Computed values

compound  space group  system  functional  remark  energy of cleavage [J/m2]
PtSn2Nb2S10  Cm  sheet, 2 layers  r²SCAN+D3(BJ)  -  0.35
monoclinic WMoO6  Pm  ultrathin sheet, 2L  r²SCAN+rVV10  -  0.46
monoclinic Zr2Sn3S5Se5  Cm  ultrathin sheet, 2L  r²SCAN+D3(BJ)  -  0.31
InGaSSe  Cm  sheet, 2 layers  r²SCAN+D3(BJ)  -  0.37
monoclinic MgB2F8  C2/m  ultrathin sheet, 1 ML  HSE06+D3  doubtful  0.22
trigonal Pd3V2S8  P-3m1  ultrathin sheet, 2L  r²SCAN+D3(BJ)  -  0.48
monoclinic MoReS3Se  Cm  ultrathin sheet, 3L  r²SCAN+D3(BJ)  -  0.50
tetragonal ThNI (thorium nitride iodide)  P4/nmm  ultrathin sheet, 3L  rVV10  -  0.37